DFT results

We ran RPBE on rescaled r2SCAN geometries on decohesion at a (111) layer of molybdenum atoms substituting for iridium in cubic Ir [Fm-3m, no. 225] (3.91 Mo atoms/nm² (1 per 4 primitive surface cells), charge-neutral supercell, cleaved between atomic layers 2.22 Å apart) (remark: the same calculation in r2SCAN missed its lab check) and found that its segregation energy per Mo atom from the bulk to the relaxed fracture surface (negative for an embrittler) is 0.41 eV and its relaxed (W_sep − W_sep,pure)/W_sep,pure is 6.0 %.